Computed values

Ni-site Co at the (011) twin boundary in NiSi (MnP structure type), substituting for Ni 3.1 Å from the boundary plane, one solute atom per 0.66 nm² by r²SCAN (remark: not checked against measurements) → segregation energy from a substitutional site in bulk NiSi (negative if bound) 0.00 eV
B substituting for Si at the coincidence interface of Pnma NiSi(010) with two sheets of graphene, one solute atom per 1.13 nm², matched at 4:21 surface cells, rotated by 12.6°, graphene strained by 2.4% and 1% by rev-vdW-DF2 (remark: not checked against measurements; an idealized interface, with no sites tried inside the graphene) → segregation energy from a substitutional site in bulk NiSi (negative if bound) (most stable site) -0.70 eV